{"formula": "gaseous SeH(NHtBu)⁻", "case": "doublet, in loosely held pieces, anion of: (tert-butylamido)hydridoselenium", "xc": "ωB97X-D3(BJ)", "smallest Se–H separation [Å]": 1.471, "distance between the selenium and nitrogen atoms [Å]": 3.714}